Compound, System, Theory, Remark, Result
W-doped polar orthorhombic (Pca2_1) Hf0.5Zr0.5O2 with W on 12.5% of the cation sites and compensating vacancies on 6.25% of the cation sites, "fully relaxed at zero stress, one Zr14Hf12W4O64 special quasirandom structure, uniform switching path that exchanges the polar and spacer layers", r2SCAN+rVV10, not checked against measurements; the polar phase is strongly distorted, switching barrier E_b 52.7 meV per formula unit; energy difference between the reversed and initial states at fixed dopant positions 41.4 meV per formula unit; half of the polarisation reversal 2P_s along the c-axis 42.0 μC/cm2
w-AlN with 6.25% Ge and 2.08% compensating vacancies on the cation sublattice, "no applied stress, one quasirandom Al44Ge3N48 supercell, lowest-energy route found for polarity inversion of 48 f.u., path unconstrained", DFT-LDA, not checked against measurements, switching barrier E_b 81.8 meV per formula unit
wurtzite-type AlN with boron substituted on 6.25% of the cation sites, "0 GPa, one Al45B3N48 quasirandom supercell, spatially uniform +P to −P switching through P6_3/mmc", r²SCAN, not checked against measurements, switching barrier E_b 272.6 meV per formula unit; energy difference between the reversed and initial states at fixed dopant positions 0.0 meV per formula unit
polar orthorhombic (Pca21) ZrO2 with Y on 6.25% of the cation sites and Nb on 6.25% of the cation sites, "stress-free, one quasi-random Zr28Y2Nb2O64 cell, uniform polarization reversal through the tetragonal structure", DFT-LDA, not checked against measurements; probably an upper bound, switching barrier E_b 29.8 meV per formula unit
polar Pca2₁ orthorhombic Hf0.5Zr0.5O2, "ε = -2% (biaxial), (111) film, Hf16Zr16O64 SQS supercell, uniform P reversal along the tetragonal-mediated path", HSE06 on r2SCAN+rVV10 geometries, not checked against measurements, switching barrier E_b 45.2 meV per formula unit
polar orthorhombic (Pca21) Hf0.5Zr0.5O2 with Ti on 25% of the cation sites, "stress-free, one quasi-random Hf12Zr12Ti8O64 cell, uniform polarization reversal with oxygen crossing the cation planes, through Pbcm", GGA-PBEsol, not checked against measurements, switching barrier E_b 104.7 meV per formula unit; energy difference between the reversed and initial states at fixed dopant positions -1.7 meV per formula unit; half of the polarisation reversal 2P_s along the c-axis 70.8 μC/cm2
polar Pca2₁ orthorhombic HfO2, "film orientation (001), biaxial strain +1%, switching mode uniform, path via Pbcm with O through the cation planes", RPA@r2SCAN on r2SCAN+rVV10 geometries, not checked against measurements, switching barrier E_b 177.9 meV per formula unit
"wurtzite-structure AlN alloyed with In at 25% cation-site occupancy, In atoms filling entire columns along c", "Al36In12N48 cell at zero stress, most favorable ferroelectric switching path found without constraints in 48 formula units", DFT-LDA, not checked against measurements, switching barrier E_b 98.1 meV per formula unit
wurtzite GaN with Ca on 4.17% of the cation sites and Ti on 4.17% of the cation sites, "stress-free, one quasi-random Ga44Ca2Ti2N48 cell, uniform polarization reversal through the layered hexagonal structure", GGA-PBEsol, not checked against measurements, switching barrier E_b 398.3 meV per formula unit; energy difference between the reversed and initial states at fixed dopant positions 2.5 meV per formula unit; half of the polarisation reversal 2P_s along the c-axis 131.0 μC/cm2
polar Pca2₁ phase of Hf0.5Zr0.5O2 with 3.12 cat.% Ca and compensating vacancies on 1.56% of O sites, "ε = -2% (biaxial), (001) film, Zr16Hf15CaO63 SQS supercell, uniform P reversal, spacer and polar layers trading places", r2SCAN+rVV10, not checked against measurements, switching barrier E_b 59.7 meV per formula unit; energy difference between the reversed and initial states at fixed dopant positions 23.6 meV per formula unit; half of the polarisation reversal 2P_s along the c-axis 55.3 μC/cm2
HfO2 (Pca2₁) doped with Ce at 6.25% of the cation sublattice, "ε = +2% (biaxial), (111) film, Hf30Ce2O64 SQS supercell, uniform P reversal along the tetragonal-mediated path", DFT-LDA, not checked against measurements, switching barrier E_b 50.0 meV per formula unit; energy difference between the reversed and initial states at fixed dopant positions -2.9 meV per formula unit; half of the polarisation reversal 2P_s along the c-axis 49.1 μC/cm2
polar o-Hf0.5Zr0.5O2 co-doped with cation-site La (6.25%) and anion-site F (3.12%), "cell relaxed to zero stress, single Hf15Zr15La2O62F2 SQS, all units switched together through Pbcm, oxygen penetrating the cation planes", DFT-LDA, not checked against measurements, switching barrier E_b 148.7 meV per formula unit; energy difference between the reversed and initial states at fixed dopant positions 7.0 meV per formula unit; half of the polarisation reversal 2P_s along the c-axis 66.6 μC/cm2
wurtzite-type AlN with lutetium substituted on 33.3% of the cation sites, "(0001)-oriented film at -3% biaxial strain, single Al32Lu16N48 special quasirandom structure, lowest unconstrained polarization-switching path found for 48 formula units", r²SCAN, not checked against measurements, switching barrier E_b 42.9 meV per formula unit
polar Pca2₁ phase of Hf0.5Zr0.5O2 with 6.25 cat.% Sc and compensating vacancies on 1.56% of O sites, "+2% biaxially strained (001) film, disorder represented by a single Hf15Zr15Sc2O63 SQS, concerted polarization flip via Pbcm as the oxygens pass between cations from one side of their plane to the other", r²SCAN, not checked against measurements, switching barrier E_b 170.1 meV per formula unit; energy difference between the reversed and initial states at fixed dopant positions 2.9 meV per formula unit; half of the polarisation reversal 2P_s along the c-axis 71.2 μC/cm2
wurtzite GaN with Sc on 50% of the cation sites, "(0001) film at -1% biaxial strain, one quasi-random Ga24Sc24N48 cell, lowest unconstrained path found for polarization reversal in 48 formula units", DFT-LDA, not checked against measurements, switching barrier E_b 70.2 meV per formula unit
Hf0.25Zr0.75O2 (Pca2₁) doped with Ge at 6.25% of the cation sublattice, "cell relaxed to zero stress, single Zr23Hf7Ge2O64 SQS, all units switched together through Pbcm, oxygen penetrating the cation planes", HSE06 on r2SCAN+rVV10 geometries, not checked against measurements, switching barrier E_b 189.6 meV per formula unit
polar o-HfO2 co-doped with cation-site Al (12.5%) and anion-site F (6.25%), "zero stress, single Hf28Al4O60F4 SQS, homogeneous polarization switching via the tetragonal phase", GGA-PBEsol, not checked against measurements; a more distorted form of the stress-free polar phase is lower; the tetragonal structure is distorted, switching barrier E_b 44.8 meV per formula unit; energy difference between the reversed and initial states at fixed dopant positions 29.1 meV per formula unit; half of the polarisation reversal 2P_s along the c-axis 41.1 μC/cm2
wurtzite-type Al0.83Sc0.17N with gadolinium substituted on 2.08% of the cation sites, "no applied stress, one quasirandom Al39Sc8GdN48 supercell, lowest-energy route found for polarity inversion of 48 f.u., path unconstrained", r2SCAN+rVV10, not checked against measurements, switching barrier E_b 76.6 meV per formula unit
HfO2 (Pca2₁) doped with Ti at 6.25% of the cation sublattice, "ε = +2% (biaxial), (111) film, Hf30Ti2O64 SQS supercell, uniform P reversal along the tetragonal-mediated path", GGA-PBEsol, not checked against measurements; the tetragonal structure is distorted, switching barrier E_b 59.9 meV per formula unit; energy difference between the reversed and initial states at fixed dopant positions 5.7 meV per formula unit; half of the polarisation reversal 2P_s along the c-axis 47.6 μC/cm2
HfO2 (Pca2₁) doped with Te at 12.5% of the cation sublattice, "fully relaxed at zero stress, one Hf28Te4O64 special quasirandom structure, uniform switching path that exchanges the polar and spacer layers", DFT-LDA, not checked against measurements, switching barrier E_b 137.3 meV per formula unit; energy difference between the reversed and initial states at fixed dopant positions 6.6 meV per formula unit; half of the polarisation reversal 2P_s along the c-axis 47.4 μC/cm2
wurtzite-type ZnO with magnesium substituted on 41.7% of the cation sites, "no applied stress, one quasirandom Zn28Mg20O48 supercell, lowest-energy route found for polarity inversion of 48 f.u., path unconstrained", r²SCAN, not checked against measurements; its saddle is one of uniform reversal, switching barrier E_b 47.6 meV per formula unit
wurtzite Al0.67Sc0.33N with Ga on 33.3% of the cation sites, "stress-free, one quasi-random Sc16Al16Ga16N48 cell, lowest unconstrained path found for polarization reversal in 48 formula units", GGA-PBEsol, not checked against measurements, switching barrier E_b 68.3 meV per formula unit
polar o-HfO2 co-doped with cation-site Nb (12.5%) and anion-site N (6.25%), "cell relaxed to zero stress, single Hf28Nb4O60N4 SQS, all units switched together through Pbcm, oxygen penetrating the cation planes", r²SCAN, not checked against measurements, switching barrier E_b 160.9 meV per formula unit; energy difference between the reversed and initial states at fixed dopant positions 12.3 meV per formula unit; half of the polarisation reversal 2P_s along the c-axis 68.9 μC/cm2
wurtzite Zn0.67Mg0.33O with Y on 4.17% of the cation sites and compensating vacancies on 2.08% of the cation sites, "stress-free, one quasi-random Zn29Mg16Y2O48 cell, lowest unconstrained path found for polarization reversal in 48 formula units", HSE06 on r2SCAN+rVV10 geometries, not checked against measurements, switching barrier E_b 39.9 meV per formula unit
Hf0.5Zr0.5O2 (Pca2₁) doped with Ti at 6.25% of the cation sublattice, "(111)-oriented film at +3% biaxial strain, single Hf15Zr15Ti2O64 special quasirandom structure, lowest unconstrained polarization-switching path found for 32 formula units", DFT-LDA, not checked against measurements, switching barrier E_b 8.5 meV per formula unit
polar o-ZrO2 co-doped on the cation sublattice with Y (12.5%) and Ta (12.5%), "zero stress, single Zr24Y4Ta4O64 SQS, homogeneous polarization switching via the tetragonal phase", r2SCAN+rVV10, not checked against measurements, switching barrier E_b 30.6 meV per formula unit; energy difference between the reversed and initial states at fixed dopant positions -1.6 meV per formula unit; half of the polarisation reversal 2P_s along the c-axis 52.2 μC/cm2
wurtzite-type Al0.67Sc0.33N with indium substituted on 4.17% of the cation sites, "0 GPa, one Al30Sc16In2N48 quasirandom supercell, spatially uniform +P to −P switching through P6_3/mmc", HSE06 on r2SCAN+rVV10 geometries, not checked against measurements, switching barrier E_b 94.2 meV per formula unit
polar o-HfO2 co-doped with cation-site Nb (6.25%) and anion-site N (3.12%), "zero stress, single Hf30Nb2O62N2 SQS, homogeneous polarization switching via the tetragonal phase", r2SCAN+rVV10, not checked against measurements; the tetragonal structure is distorted, switching barrier E_b 76.3 meV per formula unit; energy difference between the reversed and initial states at fixed dopant positions -2.2 meV per formula unit; half of the polarisation reversal 2P_s along the c-axis 53.6 μC/cm2
Hf0.5Zr0.5O2 (Pca2₁) doped with Ce at 6.25% of the cation sublattice, "ε = +1% (biaxial), (111) film, Hf15Zr15Ce2O64 SQS supercell, uniform P reversal along the tetragonal-mediated path", r²SCAN, not checked against measurements, switching barrier E_b 46.2 meV per formula unit; energy difference between the reversed and initial states at fixed dopant positions -0.5 meV per formula unit; half of the polarisation reversal 2P_s along the c-axis 46.8 μC/cm2
ZrO2 (Pca2₁) doped with Sn at 25% of the cation sublattice, "zero stress, single Zr24Sn8O64 SQS, homogeneous polarization switching via the tetragonal phase", r2SCAN+rVV10, not checked against measurements, switching barrier E_b 35.7 meV per formula unit; energy difference between the reversed and initial states at fixed dopant positions -2.2 meV per formula unit; half of the polarisation reversal 2P_s along the c-axis 37.8 μC/cm2
wurtzite-type GaN with scandium substituted on 25% of the cation sites, "(0001)-oriented film at -2% biaxial strain, single Ga36Sc12N48 special quasirandom structure, lowest unconstrained polarization-switching path found for 48 formula units", r²SCAN, not checked against measurements, switching barrier E_b 96.8 meV per formula unit
wurtzite-type AlN with gallium substituted on 83.3% of the cation sites, "no applied stress, one quasirandom Ga40Al8N48 supercell, lowest-energy route found for polarity inversion of 48 f.u., path unconstrained", r²SCAN, not checked against measurements, switching barrier E_b 111.2 meV per formula unit